Computed values

Within r2SCAN+rVV10, BiGa₂Se₄ (P4/nnc) is found to have a D_calc of 5.85 g/cm3, a ΔE vs. competing phases of -29 meV atom⁻¹ and a cohesive energy of the solid of 3.40 eV/atom. The (001) surface of BaPd3Ag2 (Cmmm) was studied in DFT-r2SCAN, where its E_surf equals 1.1 J/m². Na2HgO2 (I4/mmm) was studied in r2SCAN+rVV10, where its D_calc equals 6.19 g/cm3, its ΔE vs. competing phases equals -146 meV atom⁻¹ and its cohesive energy of the solid equals 2.97 eV/atom. Within PBE0, CdTi8Sn7F48 (Fm-3m) is found to have a ΔE_f of -3.1 eV/atom. Sc₂SBr₂ (R3̄m) was studied in optB86b-vdW, where its V/N equals 23 Å³ per atom. Within DFT-r2SCAN, MgNiIr (Imma) is found to have a ΔE_f of -0.3 eV/atom. Within DFT-r2SCAN, Th₃Pd₂Si₄ (C2/m) is found to have a bulk modulus B_0 of 128 GPa. Within DFT-r2SCAN, the (110) facet of stannite Cu₂ZnGeSe₄ is found to have an E_surf of 0.5 J/m². Er₄SiTe₃ (Cmmm) was studied in DFT-r2SCAN, where its V/N equals 27 Å³ per atom. Cs₃Bi₂Br₉ perovskite was studied in r2SCAN+rVV10, where its contribution of {0001} to the surface area of the equilibrium crystal shape (ECS) equals 33.8 %. ordered Ta₀.₅Nb₀.₅S₂ (Pmmn) was studied in r2SCAN+D4, where its V/N equals 20 Å³ per atom. The (103) facet of Sc₂TiN (Immm) was studied in r2SCAN+rVV10, where its WF equals 3.2 eV. Within HSE06 with spin-orbit coupling where it matters, at 300 K, Ac3UO7 (Cmcm) (remark: without spin-orbit coupling) is found to have an electron density-of-states effective mass (HSE06) of 4.18 m0. Within DFT-r2SCAN, Gd2HgO4 (C2/m) is found to have a shear modulus G of 49 GPa and an E-modulus of 128 GPa. The (001) facet of NiIn₁₈Mo₂O₃₆ (P1) was studied in DFT-r2SCAN, where its E_surf equals 0.7 J/m². In₂₄GeSi₂₃O₇₂ (P312) was studied in DFT-r2SCAN, where its D_calc equals 4.78 g/cm3, its ΔE vs. competing phases equals 79 meV atom⁻¹ and its cohesive energy of the solid equals 5.45 eV/atom. Mg₁₅TaSi₁₆O₄₈ (Cm) was studied in DFT-r2SCAN, where its highest magnetic moment on any atom equals 1.13 Bohr magnetons and its J_s equals 0.05 T. Within DFT-PBEsol, Sc₄As₃Te (Cmmm) is found to have a V/N of 21 Å³ per atom. Within DFT-r2SCAN, the (101) facet of ordered BeSnAs₁.₅P₀.₅ (C2) (remark: on (101), next to As and Sn) is found to have a final-state energy for H₂ dissociation onto adjacent sites (r2SCAN) of -0.92 eV. CdGaSbTe (R3m) was studied in DFT-r2SCAN, where its bulk modulus B_0 equals 45 GPa. Within DFT-r2SCAN, Sc₂Cu₃Si (P6₃/mmc) is found to have a ΔE_f of -0.5 eV/atom. Within HSE06 with spin-orbit coupling where it matters, averaged at 300 K, over all directions, Cu₂CdSnSe₂S₂ (C2) is found to have a HSE06 mean hole effective mass m_h* of 0.87 m0. Within r2SCAN+rVV10, MnNiP₂ (Pmc2₁) is found to have a V/N of 12 Å³ per atom. Within DFT-r2SCAN, the (110) facet of Ta₃Ge (I4̄) (remark: on (110), next to Ta) is found to have a kinetic barrier to dissociation of surface-bound H₂O with the r2SCAN meta-GGA of 0.31 eV, a final-state energy for H₂O dissociation onto adjacent sites (r2SCAN) of -2.50 eV and a H₂O dissociation TS energy (r2SCAN) of -0.654 eV. Within r2SCAN+rVV10, SrAuAs (P6₃/mmc) is found to have an elongation of the Wulff shape of 1, a flatness of the Wulff polyhedron of 1.094, a Wulff area ratio A_{hkl}/A_total for the dominant form of 40 %, a surface energy weighted by Wulff facet area fractions of 0.91 J/m², an E_f of a 5 nm nanoparticle of -0.880 eV/atom and a particle sphericity from the Wulff construction of 0.95. The (110) facet of Sr₃Al₂O₆ (P1) was studied in DFT-r2SCAN, where its E_surf equals 1.0 J/m². Mg3MoO6 (R-3) was studied in derived from a search for surface states (r2SCAN) (remark: may differ on a face or cut of like energy), where its semilocal E_g(surface)/E_g(bulk) equals 75 %. Tb2Ir3Ga (R-3m) was studied in DFT-r2SCAN, where its D_calc equals 14.97 g/cm3, its ΔE vs. competing phases equals 4 meV atom⁻¹ and its N(E_F) equals 0.48 per eV per atom. Within DFT-r2SCAN, the (001) facet of YRu₂SiC (Cmcm) is found to have an E_surf of 2.2 J/m². Zr₆NiSb₂ (P6̄2m) was studied in DFT-r2SCAN, where its D_calc equals 7.34 g/cm3, its ΔE vs. competing phases equals -46 meV atom⁻¹, its cohesive energy of the solid equals 5.53 eV/atom and its N(E_F) equals 0.73 per eV per atom. Within r2SCAN, against HSE06's band edges, Feᵢ in Zn₃Mo₂O₉ (P2₁/m) is found to have a donor ionization energy of 0.73 eV, an E_A − E_V of 4.03 eV and a depth ΔE of the deepest defect level from the closer of E_c and E_v of 1.91 eV. Co on B's site in BN (F-43m) was studied in the study of a defect (r2SCAN, against HSE06's band edges), where its defect formation energy (DFE) with E_F at the center of the band gap, under defect-favoring growth conditions equals 5.29 eV.